{"compound": "Cs₂NaScH₆", "space_group": "Fm3̄m", "method": "DFT (r2SCAN)", "mean Bader charge (Cs) [e]": 0.76, "mean Bader charge (Na) [e]": 0.86, "mean Bader charge (Sc) [e]": 1.90, "mean Bader charge (H) [e]": -0.71}
{"compound": "LaMnNiP₂", "space_group": "I4̄m2", "method": "DFT (r2SCAN)", "quadrupole coupling size (Mn) [MHz]": 20.0, "highest NQR line (Mn) [MHz]": 5.99, "field gradient Vzz (Ni) [×10²¹ V/m²]": 2.45, "field gradient's asymmetry (Ni)": 0.00, "quadrupole coupling size (Ni) [MHz]": 9.61, "highest NQR line (Ni) [MHz]": 4.81}
{"compound": "CaPt₄Si₁₂", "space_group": "Im3̄", "method": "DFT (r2SCAN)", "formation energy [eV/atom]": -0.4}
{"compound": "Ba₂InBiP", "space_group": "P2₁/m", "method": "r2SCAN+rVV10", "permittivity at 633 nm (ε1)": 7.9, "permittivity at 633 nm (ε2)": 7.5}